Computed values

- orthorhombic Hf$_2$TiCu$_3$Ga$_3$ [Amm2, orthorhombic]: WC D(E) averaged from about 0.4 eV below to about 0.4 eV above E$_F$ 0.458 states/eV per atom